## chalcopyrite AgGaS<sub>2</sub> (space group I-42d, No. 122)
r2SCAN+rVV10 results
ΔE<sub>f</sub>: -0.62 eV/atom
lab value: formation enthalpy -302.8 kJ/mol (298 K, EMF)

## SrN<sub>2</sub>(310) surface (space group I4/mmm, No. 139)
r²SCAN results
E<sub>vac</sub> − E<sub>F</sub>: 1.85 eV

## AlB2-type CrB2 (space group P6/mmm)
PBEsol+DMFT at 600 K with a fixed double counting results
relative DMFT spectral weight of the magnetic ions at the poorer gap edge (taken as 0 for no gap or a gap set by a wide band): 0.00 %

## Mg2RuO4 (space group P4122)
HSE06 results
calculated min. direct gap: 2.25 eV
ρ: 4.66 g/cc
ΔE vs. competing phases: 7 meV atom⁻¹